entrance-channel complex of the gas-phase Ga(C2H5)3 + HCOOH → Ga(C2H5)2(HCOO) + C2H6 protolysis, singlet state / ωB97X-D3(BJ) / S − ΣS(free reactants) at 298 K, 1 bar: -163.7 J/(mol K) / Hirshfeld group charge Q of the atoms originating from the first reactant: -0.17 e
alpha-quartz silica, B–Sn defect pair (B_Si–Sn_Si), charge -1, atom: O with 1 B at 1.48 Å and 1 Sn at 1.89 Å, 1.5 Å from the defect / r2SCAN ΔSCF (remark: such values missed their lab check) / EB(O 1s) − EB(O 1s, perfect crystal): -2.45 eV / initial-state component of the oxygen 1s XPS chemical shift, referenced to the defect-free host: -1.61 eV / core-hole screening component of the oxygen 1s XPS chemical shift vs. the defect-free crystal: -0.84 eV
heavily doped Ge (Fd-3m) with P substituting for 1.85% of the host atoms (8.1×10²⁰ cm⁻³), periodically repeated neutral dopants, lattice constants fixed at the undoped r2SCAN values, no SOC, L-point conduction band edge / DFT-r2SCAN (remark: the same calculation in HSE06 missed its lab check; the band edge that is followed isn't the host's outermost in this method) / calculated ΔEg on doping (host-like band edges): -0.067 eV
layered Ruddlesden-Popper perovskite Sr2TiO4, 0% biaxially strained (001) film, I4/mmm structure, axes as in the high-symmetry RP parent cell, a ≤ b / PBEsol on r2SCAN+rVV10 geometries (remark: this method missed its lab check) / a-axis high-frequency permittivity ε∞: 5.14 / relative permittivity at optical frequencies for E ∥ b: 5.14 / high-frequency dielectric constant along c: 4.82
clean Cu2O(111), ordered monolayer of the carboxylic acid C7H5F9O2 (R-COOH → RCOO* + H*, R = 1H,1H,2H,2H-perfluorohexyl, H* on a surface anion), surface density 2.15 molecules per nm², 2 in each cell / rev-vdW-DF2 (remark: this kind of calculation missed its lab check; such tilts were far too large; a non-stoichiometric surface may be more stable; protons moved, so the layer isn't quite the equation's product; includes a rearrangement of the surface) / average tail tilt angle from the surface normal: 71 deg
CH3CH2C adsorbed on Si-terminated C49-TiSi2(021) (axes a < c < b) / optB88-vdW//rev-vdW-DF2 (remark: the same calculation in rev-vdW-DF2 missed its lab check) / E_form using CH4 gas and H2 gas as references: 1.90 eV
short-circuited TiN(111)/Hf0.5Zr0.5O2(001)/TiN(111) capacitor with a polar Pca2_1 film and Ti-terminated electrodes, 8 cation planes thick, ordered alloy, rock-salt TiN strained to fit the film, abrupt single-domain model, polarization counted from cubic fluorite, with 1/6 O removed for each outermost cation at its top interface, polarized toward the top interface / RPBE on r2SCAN+rVV10 geometries (remark: not checked against measurements; the reference film became distorted at an interface; includes any change in the interface's reconstruction) / energy relative to the stoichiometric interface (O2 reference at 0 K, uncorrected): 5.37 eV per O removed
free pair of neutral cobalt and nickel atoms, state: lowest found, energy reference: free atoms / scalar-relativistic MP2 (remark: not checked against measurements; less sure, as one determinant describes the pair poorly; far from CCSD(T), as second order isn't enough) / interatomic potential at 1.3 Å: 11.61 eV / interatomic potential at 1.4 Å: 5.919 eV
Hf substituting for Al at the 180° domain wall on (10-10) in wurtzite AlN, zigzag IDB*, εxx = εyy = +2% with z along the polar axis, charge q = +1, 1 defect per 93 Å² of domain wall, wall displaced as a flat plane / PBEsol on r2SCAN+rVV10 geometries (remark: not checked against measurements) / Eb of the pristine domain wall (same wall area): 2.288 eV
gas-phase dissociation GaH3(NHMe2) → GaH3 + HNMe2 / r2SCAN-D4//ωB97X-D3(BJ) (remark: not checked against measurements) / BDE at 0 K: 1.11 eV
a-Al2O3 slab with 7.2 surface OH per nm², Mo(CO)6 adsorbed on a full inhibitor layer of pivalic acid (bound by tBuCOOH + OH* → C5H9O2* + H2O; 3.6 per nm²), less one molecule per cell,, surface cell area 1.11 nm² / transition-state theory on optB88-vdW//r2SCAN+rVV10 (remark: not checked against measurements; one patch of a glass that a learned potential made; the slab has a lower form; with estimated vibrations) / Arrhenius activation energy of molecular desorption at 250 °C: 0.59 eV / log10(k_des/s⁻¹) for molecular desorption at 150 °C: 9.4 / log10(k_des/s⁻¹) for molecular desorption at 250 °C: 10.7 / log10(k_des/s⁻¹) for molecular desorption at 350 °C: 11.6
the gas-phase ion-pair formation e⁻ + Al(OH)3 → Al(OH)2⁺ + OH⁻ + e⁻ / CCSD(T)//ωB97X-D3(BJ) (remark: not checked against measurements; a structure keeps a stray imaginary mode) / minimum energy thermochemically required for the reaction at 0 K: 11.03 eV
a-TiO2 slab with 4.1 surface OH per nm², reaction O-H* + HfCp2Cl2 → O-Hf(C5H5)Cl2* + CpH (with further changes of bonds; HfCp2Cl2 = dichlorobis(cyclopentadienyl)hafnium), surface cell area 1.46 nm² / ωB97M-V//r2SCAN+rVV10 (remark: not checked against measurements; one patch of a glass that a learned potential made) / reaction energy before product desorption, relative to the separated reactants: -1.06 eV
pristine CoSi2(111) terminated by a complete Si–Co–Si triple layer, surface Co atom (bonded to 7 Si, and to Si of the adsorbate; 0.4 Å below the adsorbate-free surface's top heavy atom) beside intact adsorbed SiH2(NMe2)2, at a coverage of 0.91/nm² / RPBE ΔSCF on r2SCAN+rVV10 geometries (remark: its lab check passed, but had no case like this; partly dissociated, with a bond stretched by over 18%; its calibration, in a metal, may not carry over) / Co 2p3/2 BE (vs. EF, one-point calibration to experiment): 778.69 eV
acac ligand loss from Zn(acac)* to give Zn* + acac* on Cu(111), acac: acetylacetonate / RPBE//rev-vdW-DF2 (remark: this method puts whole depositions too far uphill) / energy of reaction with all species adsorbed separately: 1.35 eV
SiGe (F-43m), Si primary knock-on atom (PKA), one simulation of a primary knock-on atom with 4 bonds to germanium, 0 K cell of 144 atoms, launched with 15.7 eV roughly 3° off [111] and 3° from head-on toward a bonded neighbor, launch line passing 0.1 Å from the germanium atom 2.4 Å ahead / DFT-r2SCAN (remark: not checked against measurements) / E_stored (relaxed defect configuration): 6.92 eV
O atom loss from gaseous NbOCl3 to form NbCl3 / PBE0-D3(BJ)//ωB97X-D3(BJ) (remark: not checked against measurements) / BDE at 0 K: 7.29 eV
the reaction Rh(EtCp)(cod)* → Rh(cyclo[C(CHCH3)CHCHCHCH])(cod)* + H* on Rh(111) precovered with 1.3 (EtCp) per nm², 1.57 nm² cell, cod: 1,5-cyclooctadiene / optB88-vdW//rev-vdW-DF2 (remark: the same calculation in rev-vdW-DF2 missed its lab check on clean surfaces' barriers; any barrier to entering the layer is left out) / energy of the activated complex relative to the reactant in the gas phase: -0.89 eV
CuS2 (copper disulfide) (Pnnm) / RPBE (remark: not checked against measurements) / total Fermi surface area, summed over both spins: 23.9 Å⁻² / average Fermi velocity: 5.67 ×10⁵ m/s / DOS at EF: 0.469 states/(eV atom)
amorphous InGaZnO4 with 6.9 OH per nm², N atom (bonded to 2 C and Ti; accepting an H bond from O; one of 3 alike) of intact adsorbed Ti(NMe2)4, coverage 0.86 per nm² / HSE06 ΔSCF on r2SCAN+rVV10 geometries (remark: its lab check passed, but had no case like this; one small patch, and a learned potential made the glass; the surface is metastable, as it has a lower form) / N 1s BE (vs. E_vac of the adsorbate-free surface, one-point calibration to experiment): 402.54 eV
single molybdenum atom on the ruthenium (0001) surface covered by a full monolayer of hydrogen at fcc hollow sites, not restricted to non-reactive adsorption / r2SCAN+rVV10 (remark: this method missed its lab check; it reacts with the surface, and a lower structure may well be missing) / E_bind vs. free atom (> 0 if bound): 3.47 eV
gas-phase proton-transfer reaction Ga(C2H5)3 + CH3OH → Ga(C2H5)2(CH3O) + C2H6 / transition-state theory with Eckart tunneling on PW6B95-D3(BJ)//ωB97X-D3(BJ) (remark: the same calculation in ωB97M-V missed its lab check on rates) / decadic logarithm of the reaction rate constant in cm³ per molecule per second at 100 °C in the high-pressure limit: -19.1 / decadic logarithm of the reaction rate constant in cm³ per molecule per second at 200 °C in the high-pressure limit: -18.2 / decadic logarithm of the reaction rate constant in cm³ per molecule per second at 300 °C in the high-pressure limit: -17.6 / decadic logarithm of the reaction rate constant in cm³ per molecule per second at 400 °C in the high-pressure limit: -17.1
Ce-substituted Pca2₁ Hf0.5Zr0.5O2, 25% of cation sites, σ = 0, single SQS configuration, Hf12Zr12Ce8O64 / DFT-HSE06 (remark: the polar phase is strongly distorted) / average low-frequency dielectric constant at constant strain: 29.2 / long-axis (a) static dielectric constant, strain-clamped: 23.4 / static dielectric constant along b at fixed strain: 29.1 / static k value along the polar c axis at fixed strain: 35.1
HF2⁻-induced splitting of Sn(OH)3-OSn(OH)3 (SnO2 model cluster) at its Sn–O bond under aqueous conditions, no further explicit waters, etchant at 1 mol/L, a path on which the metal first binds the new group / r2SCAN-D4/SMD//B3LYP-D4 (remark: this method missed its lab check; includes the metal's uptake of water; the metal may hold too few waters; with so few waters the separated reactants lie too high, so the etchant seems too reactive; forms with a further bridge, which can be much lower, were left out) / free energy of the pre-reaction complex with respect to the isolated reactants at 25 °C: -25.4 kJ mol⁻¹ / first transition-state free energy with respect to infinitely separated reactants (tin–fluorine bond formation and hydrogen transfer, 25 °C): -17.5 kJ mol⁻¹ / Gibbs free energy change from the separated reactants to the bond-intact intermediate bearing a new non-water ligand on the metal center at 25 °C: -69.4 kJ mol⁻¹ / Gibbs energy of the Sn–O cleavage/H-transfer transition state TS2 at 25 °C relative to the reactants at infinite separation: 2.8 kJ mol⁻¹ / relative Gibbs energy of the post-reaction complex (25 °C, separated reactants as zero): -82.7 kJ mol⁻¹